Calculated properties

When Al₂P₂Sr (P6₃/mmc, no. 194) is calculated with r²SCAN+D3(BJ), the reciprocal of the direction-averaged inverse hole effective mass is 0.221 m₀.